Calculated properties

Q: What does r²SCAN+D3(BJ) give for Ba₄BiP (No. 63)?
A: The density of states within about 0.4 eV of the Fermi level is 0.534 states/eV per atom.

Task: estimate the DFT (PBE) result for neutral antisite Mo on the Ti sublattice (Mo_Ti) in Ti₂WMoAl₁₂ (No. 139) (simulation box of 32 atoms).
Answer: density of states within about 0.4 eV of the Fermi level 0.332 states/eV per atom

Task: estimate the DFT (PBEsol) result for CsCl-type MgRh (No. 221).
Answer: density of states within about 0.4 eV of the Fermi level 0.711 states/eV per atom

Task: estimate the DFT (r2SCAN) result for TiMo₃N₄ (No. 194).
Answer: density of states within about 0.4 eV of the Fermi level 0.444 states/eV per atom

Task: estimate the DFT (PBE) result for the neutral Ir self-interstitial (Irᵢ) in fcc Ir (No. 225) (simulation box of 27 atoms).
Answer: density of states within about 0.4 eV of the Fermi level 0.953 states/eV per atom

Task: estimate the PBE+D3(BJ) result for Sb incorporated on the Te sublattice (Sb_Te) in WVS₂Te₂ (No. 187) (12.5% Sb-doped).
Answer: density of states within about 0.4 eV of the Fermi level 0.480 states/eV per atom, spin polarisation near the Fermi level -2.97 %, net spin moment of the cell 0.542 μB and largest spin moment on one atom 0.376 μB

Q: What does DFT (LDA) give for InGaNAs (No. 156)?
A: The density of states within about 0.4 eV of the Fermi level is 0.091 states/eV per atom.

Q: What does WC give for Se substituting for Bi in zinc-blende GaBi (F-43m) (25% Se) (remark: doubtful)?
A: The density of states within about 0.4 eV of the Fermi level is 0.267 states/eV per atom.

Task: estimate the DFT (PBEsol) result for Mn₄N (No. 221).
Answer: density of states within about 0.4 eV of the Fermi level 0.938 states/eV per atom, spin polarisation near the Fermi level 44.18 % and largest spin moment on one atom 2.980 μB
When it is measured, the ordered moment is 0.9 μB (perovskite type, for Mn, Mn(f) site, antiparallel to Mn(e)).

Q: What does DFT (PBE) give for Mn on a lattice site (Mn_Ge) (site 1 of 2) in R8 Ge (+2.4% equibiaxial strain parallel to (0001), Mn doping level 2.5%)?
A: The density of states within about 0.4 eV of the Fermi level is 0.231 states/eV per atom, the spin polarisation near the Fermi level is 5.86 %, the net spin moment of the cell is 3.466 μB and the largest spin moment on one atom is 3.378 μB.

Q: What does PBE+D3(BJ) give for Pb substituting for Ti (site 2 of 2) in LiTi3S6 (P-3m1) (1 in 9)?
A: The density of states within about 0.4 eV of the Fermi level is 0.433 states/eV per atom.

Q: What does DFT (PBEsol) give for Zn incorporated on the Al sublattice (Zn_Al) in α-YAl₃ (substituted fraction x = 1/18)?
A: The density of states within about 0.4 eV of the Fermi level is 0.366 states/eV per atom.

Task: estimate the DFT (LDA) result for Nb₂CS₂ (No. 166).
Answer: density of states within about 0.4 eV of the Fermi level 0.292 states/eV per atom

Q: What does DFT (PBE) give for Sb incorporated on the Ge sublattice (Sb_Ge) (site 1 of 5) in Ge₅Si₃C₂ (No. 8) (20% Sb-doped)?
A: The density of states within about 0.4 eV of the Fermi level is 0.197 states/eV per atom.

Task: estimate the DFT (r2SCAN) result for MnRuAs (No. 189).
Answer: density of states within about 0.4 eV of the Fermi level 0.338 states/eV per atom, spin polarisation near the Fermi level -25.22 % and largest spin moment on one atom 3.931 μB

Task: estimate the DFT (LDA) result for a sheet of FeNi3I4Br4.
Answer: density of states within about 0.4 eV of the Fermi level 0.814 states/eV per atom, spin polarisation near the Fermi level -32.56 % and largest spin moment on one atom 3.362 μB

Task: estimate the DFT (r2SCAN) result for Fe3O4 (F-43m).
Answer: density of states within about 0.4 eV of the Fermi level 0.413 states/eV per atom, spin polarisation near the Fermi level -95.04 % and largest spin moment on one atom 3.714 μB
Measurements on Fe3O4 (Fd-3m) find an ordered moment of 3.7 μB (powder, for Fe, 298 K, B (octahedral) site, room temperature uncertain).

Task: estimate the DFT (PBEsol) result for Si substituting for Al (site 1 of 3) in Ti2Al5 (R-3m) (20% Si).
Answer: density of states within about 0.4 eV of the Fermi level 0.675 states/eV per atom

Task: estimate the DFT (r2SCAN) result for a neutral C-site vacancy (V_C) (next to 6 Hf) in HfTaC₂ (No. 166) (simulation box of 32 atoms).
Answer: density of states within about 0.4 eV of the Fermi level 0.258 states/eV per atom

Task: estimate the DFT (LDA) result for Ta incorporated on the vanadium sublattice (Ta_V) (next to 4 Si and 10 V) in V₃Si (No. 131) (+1.5% equibiaxial strain parallel to (001), Ta doping level 16.7%) (remark: doubtful).
Answer: density of states within about 0.4 eV of the Fermi level 1.096 states/eV per atom

Task: estimate the PW91 result for Hf₂GaAl (No. 65).
Answer: density of states within about 0.4 eV of the Fermi level 0.692 states/eV per atom

Q: What does PBE+D3(BJ) give for TaNb₃S₄Se₄ (No. 156) (remark: doubtful)?
A: The density of states within about 0.4 eV of the Fermi level is 0.680 states/eV per atom.

Q: What does DFT (r2SCAN) give for NiFe (P4mm)?
A: The density of states within about 0.4 eV of the Fermi level is 0.712 states/eV per atom, the spin polarisation near the Fermi level is -59.54 % and the largest spin moment on one atom is 2.921 μB.
Measurements on Fe0.5Ni0.5 (alloy, Fm-3m) find an ordered moment of 2.6 μB (for Fe, neutron diffraction and magnetometry).

Q: What does DFT (PBE) give for GaBNSb (No. 156)?
A: The density of states within about 0.4 eV of the Fermi level is 0.145 states/eV per atom.

Q: What does WC give for a neutral Hf vacancy in HfTa2ZrSi4 (Pmm2) (32-atom cell)?
A: The density of states within about 0.4 eV of the Fermi level is 0.560 states/eV per atom.

Task: estimate the DFT (PBE) result for Fe₃Mo (No. 225).
Answer: density of states within about 0.4 eV of the Fermi level 0.866 states/eV per atom, spin polarisation near the Fermi level 16.59 %, highest zone-centre vibration of the computed cell 240.1 cm⁻¹ and largest spin moment on one atom 2.574 μB

Task: estimate the DFT (r2SCAN) result for LaYPt₄Si₄ (No. 65).
Answer: density of states within about 0.4 eV of the Fermi level 0.339 states/eV per atom

Task: estimate the DFT (LDA) result for a neutral N-site vacancy (V_N) (next to 1 Mo and 3 W) in WMoN₂ (No. 156) (simulation box of 36 atoms).
Answer: density of states within about 0.4 eV of the Fermi level 0.651 states/eV per atom

Q: What does revPBE give for BeTiNi2 (P4/mmm)?
A: The density of states within about 0.4 eV of the Fermi level is 0.687 states/eV per atom.

Q: What does DFT (PBEsol) give for a neutral Zr interstitial in α-Zr (P63/mmc) (36-atom cell)?
A: The density of states within about 0.4 eV of the Fermi level is 1.093 states/eV per atom.

Q: What does DFT (LDA) give for a neutral Bi-site vacancy (V_Bi) in Ti₄GaC₂Bi (No. 187) (simulation box of 32 atoms)?
A: The density of states within about 0.4 eV of the Fermi level is 0.497 states/eV per atom.

Task: estimate the DFT (PBEsol) result for Li incorporated on the Pd sublattice (Li_Pd) (4-fold site) in LaPd₂Sb₂ (No. 129) (25% Li-doped) (remark: doubtful: the average over energy may be far from the value at the Fermi level itself, and can even change the other way).
Answer: density of states within about 0.4 eV of the Fermi level 0.368 states/eV per atom